With rev-vdW-DF2, we obtain for CoCl* on Al/Co-terminated CoAl(110) with Co* preadsorbed at 17.6 nm⁻² (0.91 nm² cell) (remark: an adsorbed state may be short-lived) a shortest Co_ads–Co_surf distance of 2.23 Å, a shortest Cl–Co bond length between adsorbate and surface of 2.31 Å and an adsorbate Co–Cl bond length of 2.23 Å.